DFT results

## trigonal HfP2O6F2 (P-3m1), nanosheet, 2 layers thick
r2SCAN+D3(BJ) results
electron affinity: 2.77 eV

## orthorhombic VLuO3 (Pnma), (100) slab, slab thickness = 5.5 Å
CHGNet 0.3.0 (machine-learned potential) results
surface energy: 0.93 J/m2

## orthorhombic GaRhYCa (Amm2)
DFT (PBEsol) results
transverse speed of sound in a polycrystal: 2.026 km/s
elastic Debye temperature: 240.0 K

## A15 AuNb3
r2SCAN+SOC results
density of states within about 0.4 eV of the Fermi level: 1.147 states/eV per atom